Computed values

crystal	space group	theory	G [GPa]	Young's modulus [GPa]
MgMnSiO4	Pnma	r2SCAN+U	63	162
NbO32Pd23Sr8	Imm2	r2SCAN	65	173
Zr2Mn3Ni	R-3m	r2SCAN	82	198
kesterite Cu2S4SnZn	-	r2SCAN	32	85
Ba4KOSb3	I4/mcm	r2SCAN+rVV10	19	47
ordered Mo3Ge0.25Si0.75	Pmmm	r2SCAN	138	352
BaSrCuSi	Amm2	r2SCAN	16	40
GdPb	P4/mmm	r2SCAN	19	52
Hf2ZrIrN	Cmcm	r2SCAN+rVV10	94	245
BaO6V2	C222	r2SCAN+rVV10	26	68
CuFePd2	P4/mmm	r2SCAN	55	148
AlN2Zr3	P6_3/mmc	r2SCAN+rVV10	125	305
Al2Se3	P-3m1	r2SCAN+rVV10	22	56
matlockite-type BaClF	P4/nmm	r2SCAN+rVV10	22	57
Co13Fe2	P-1	r2SCAN+rVV10	85	225
Al3Fe8	R-3m	PBEsol	85	221